Computed values

DFT-PBEsol gives S at the asymmetric 31° grain boundary (-5 -3 4)/(-3 2 1) in θ-CuAl2 (lowest-energy configuration from the search, coverage 3.63 nm⁻²) (remark: not checked against measurements; the solute changed the boundary's structure; a lower structure may exist) an average ΔE_seg per solute relative to the lowest-energy bulk site in CuAl2 (negative values favor segregation) of -1.10 eV.